{"compound": "In₂CrCl₂F₂", "space_group": "P-1, no. 2", "method": "r2SCAN+U+rVV10", "hole mass (along a) [m_e]": 6.1, "hole mass (at 12° from [111]) [m_e]": 48}
{"compound": "tetragonal Ba₂YCu₃O₆", "method": "r2SCAN", "hole mass (in the ab plane) [m_e]": 2.2}
{"compound": "RaCo₂(PO₄)₂", "space_group": "R-3, no. 148", "method": "r2SCAN+U", "hole mass (in the ab plane) [m_e]": 5.0}
{"compound": "CsBiGeTe₃", "space_group": "P2₁/m, no. 11", "method": "r2SCAN+rVV10", "hole mass (along b) [m_e]": 0.25, "hole mass (along [101]) [m_e]": 0.68, "hole mass (at 16° from [10−1]) [m_e]": 11}